First-principles data

DFT (r2SCAN) predicts that half-Heusler zirconium nickel tin (remark: no self-trapped carrier was found) has a self-trapping energy EST for electrons of 0.00 eV and a self-trapping energy of a metal- or metalloid-centered electron polaron of 0.00 eV.
DFT (r2SCAN) gives MgSn2O5 [Cmcm] (remark: no self-trapped carrier was found) a self-trapping energy EST for electrons of 0.00 eV.
DFT (r2SCAN) gives TiNb2O7 [P1] (remark: no self-trapped carrier was found) a self-trapping energy EST for electrons of 0.00 eV and a self-trapping energy of a metal- or metalloid-centered electron polaron of 0.00 eV.
DFT (r2SCAN) gives β-magnesium molybdate [C2/m, No. 12] a self-trapping energy EST for electrons of 0.89 eV and a separation between the self-trapped electron level and the bottom of the conduction band of 2.04 eV.
DFT (r2SCAN) gives LiGaO2 [Pna21] (remark: no self-trapped carrier was found) a self-trapping energy EST for electrons of 0.00 eV.
DFT (r2SCAN) predicts that sodium zinc orthosilicate [Pc, No. 7] (remark: no self-trapped carrier was found) has a self-trapping energy EST for electrons of 0.00 eV.
DFT (r2SCAN) gives Sc2MoO6 [P321] a self-trapping energy EST for electrons of 0.38 eV and a separation between the self-trapped electron level and the bottom of the conduction band of 1.19 eV.
DFT (r2SCAN) predicts that argyrodite Ag7PS6 (remark: no self-trapped carrier was found) has a self-trapping energy EST for electrons of 0.00 eV.
r²SCAN+rVV10 predicts that BaSr2I6 [C2/c, No. 15] has a self-trapping energy EST for electrons of 0.20 eV and a separation between the self-trapped electron level and the bottom of the conduction band of 0.93 eV.
DFT (r2SCAN) predicts that tricadmium silicate [P4/nmm, No. 129] (remark: no self-trapped carrier was found) has a self-trapping energy EST for electrons of 0.00 eV and a self-trapping energy of a metal- or metalloid-centered electron polaron of 0.00 eV.
DFT (r2SCAN) predicts that Pb3TiO5 [P21, No. 4] has a self-trapping energy EST for electrons of 0.02 eV and a separation between the self-trapped electron level and the bottom of the conduction band of 1.03 eV.
DFT (r2SCAN) predicts that R-Nb2O5 [C2/m] (remark: no self-trapped carrier was found) has a self-trapping energy EST for electrons of 0.00 eV and a self-trapping energy of a metal- or metalloid-centered electron polaron of 0.00 eV.
DFT (r2SCAN) gives TiGeO4 [I41md] a self-trapping energy EST for electrons of 0.03 eV, a separation between the self-trapped electron level and the bottom of the conduction band of 0.65 eV and a self-trapping energy of a metal- or metalloid-centered electron polaron of 0.03 eV.
DFT (r2SCAN) gives Li2CdGeO4 [Pmn21, No. 31] (remark: no self-trapped carrier was found) a self-trapping energy EST for electrons of 0.00 eV.
r²SCAN+rVV10 gives Ruddlesden-Popper Ba2SnO4 [I4/mmm] (remark: no self-trapped carrier was found) a self-trapping energy EST for electrons of 0.00 eV and a self-trapping energy of a metal- or metalloid-centered electron polaron of 0.00 eV.
DFT (r2SCAN) predicts that PbZrO4 [P2/c, No. 13] has a self-trapping energy EST for electrons of 0.23 eV, a separation between the self-trapped electron level and the bottom of the conduction band of 1.18 eV and a self-trapping energy of a metal- or metalloid-centered electron polaron of 0.23 eV.
DFT (r2SCAN) gives polar orthorhombic zirconia a self-trapping energy EST for electrons of 0.28 eV and a separation between the self-trapped electron level and the bottom of the conduction band of 0.97 eV.
r²SCAN+rVV10 predicts that tetragonal barium molybdate has a self-trapping energy EST for electrons of 0.83 eV and a separation between the self-trapped electron level and the bottom of the conduction band of 1.86 eV.
DFT (r2SCAN) gives potassium niobate [Fd-3m, No. 227] a self-trapping energy EST for electrons of 0.20 eV, a separation between the self-trapped electron level and the bottom of the conduction band of 0.78 eV and a depth of the small electron polaron state localised on niobium of 0.78 eV.
DFT (r2SCAN) gives magnesium indium telluride [I-4, No. 82] (remark: no self-trapped carrier was found) a self-trapping energy EST for electrons of 0.00 eV and a self-trapping energy of a metal- or metalloid-centered electron polaron of 0.00 eV.
DFT (r2SCAN) predicts that SrBi2O6 [P-31m, No. 162] (remark: no self-trapped carrier was found) has a self-trapping energy EST for electrons of 0.00 eV.
DFT (r2SCAN) predicts that kyawthuite (bismuth antimonate) [C2/c, No. 15] (remark: no self-trapped carrier was found) has a self-trapping energy EST for electrons of 0.00 eV and a self-trapping energy of a metal- or metalloid-centered electron polaron of 0.00 eV.
DFT (r2SCAN) gives ZnHfO3 [R-3c, No. 167] (remark: no self-trapped carrier was found) a self-trapping energy EST for electrons of 0.00 eV and a self-trapping energy of a metal- or metalloid-centered electron polaron of 0.00 eV.
DFT (r2SCAN) predicts that MgTeO4 [P21/c, No. 14] (remark: no self-trapped carrier was found) has a self-trapping energy EST for electrons of 0.00 eV.
r²SCAN+rVV10 gives KPb2(CO3)2F [P63/mmc, No. 194] a self-trapping energy EST for electrons of 0.30 eV and a separation between the self-trapped electron level and the bottom of the conduction band of 1.68 eV.
DFT (r2SCAN) predicts that ordered In0.5Al0.5O [Pna21, No. 33] (remark: no self-trapped carrier was found) has a self-trapping energy EST for electrons of 0.00 eV.
DFT (r2SCAN) predicts that CaAlO(BO3) [Ccc2, No. 37] (remark: no self-trapped carrier was found) has a self-trapping energy EST for electrons of 0.00 eV.
DFT (r2SCAN) gives Hg3O(AsO4) [P21/c, No. 14] (remark: no self-trapped carrier was found) a self-trapping energy EST for electrons of 0.00 eV and a self-trapping energy of a metal- or metalloid-centered electron polaron of 0.00 eV.
DFT (r2SCAN) gives WSiO5 [P4/n] a self-trapping energy EST for electrons of 0.61 eV and a separation between the self-trapped electron level and the bottom of the conduction band of 1.45 eV.
DFT (r2SCAN) predicts that ZrSnO4 [Cmmm] (remark: no self-trapped carrier was found) has a self-trapping energy EST for electrons of 0.00 eV and a self-trapping energy of a metal- or metalloid-centered electron polaron of 0.00 eV.
DFT (r2SCAN) gives Zr3Ni3Sb4 [I-43d] (remark: no self-trapped carrier was found) a self-trapping energy EST for electrons of 0.00 eV and a self-trapping energy of a metal- or metalloid-centered electron polaron of 0.00 eV.